First-principles data

| Crystal | Case | Method | Remark | Log10 of the uptake rate on Mo(110) over that on SiO2 (150 °C) | Log10 of the uptake rate on Mo(110) over that on SiO2 (250 °C) | Log10 of the uptake rate on Mo(110) over that on SiO2 (350 °C) |
|---|---|---|---|---|---|---|
| clean Mo(110) compared with amorphous SiO$_{2}$ with an OH density of 4.1 nm⁻² | initial uptake of Mo(CO)6 after the inhibitor 1-octanethiol (100 Pa; a full layer wherever it stays), at 10 Pa precursor | transition-state theory on rev-vdW-DF2//r2SCAN+rVV10 (no better than guessing on published processes) | this method missed its lab check on sticking probabilities; first steps on ideal surfaces, not a film's selectivity; one patch of a glass that a learned potential made; the slab has a lower form; this approach missed its lab check on selectivity; uptake on Mo(110) is rough | -33.8 | -27.9 | -24.0 |